AlH₃(N(CH₃)₃) adsorbed on Al/Co-terminated CoAl(110) / rev-vdW-DF2 / shortest Al-Co distance (adsorbate Al, surface Co) 2.41 angstrom / minimum Al-Al bond length between adsorbate and surface 2.79 angstrom / shortest H-Co distance (adsorbate H, surface Co) 1.54 angstrom / intramolecular Al–N bond length of the adsorbed species 2.10 angstrom / d_max(C-N) within the adsorbate 1.49 angstrom / d_max(Al-H) within the adsorbate 1.92 angstrom
AlH(N(CH3)3) adsorbed on Co(0001) / rev-vdW-DF2 / shortest Al-Co distance (adsorbate Al, surface Co) 2.29 angstrom / shortest H-Co distance (adsorbate H, surface Co) 1.59 angstrom / intramolecular Al–N bond length of the adsorbed species 2.01 angstrom / intramolecular C–N bond length of the adsorbed species 1.49 angstrom / intramolecular Al–H bond length of the adsorbed species 1.88 angstrom
AlEt3 adsorbed on bare CoSi2(111), ending in a Si-Co-Si trilayer, coverage 0.91 per nm², intact / vdW-DF2 (remark: at best metastable, as a reacted form is lower in r2SCAN+rVV10) / shortest adsorbate–surface Al–Co distance 2.62 angstrom